We ran PBEsol ΔSCF on r2SCAN+rVV10 geometries on a surface Hf atom (bonded to 4 O, and to O of the adsorbate; 0.8 Å below the adsorbate-free surface's top heavy atom) beside intact adsorbed HCOOH on bare monoclinic-phase HfO2 (001) substrate (surface coverage 0.95 nm⁻²) (remark: its lab check passed, but had no case like this; the surface is metastable, as it has a lower form; its calibration, in a metal, may not carry over; at best metastable, as a reacted form is lower; a bond of the surface opens; less sure for a transition metal in a compound) and found that its BE(Hf 4f7/2) relative to E_vac of the surface prior to adsorption (single-line experimental calibration) is 21.64 eV.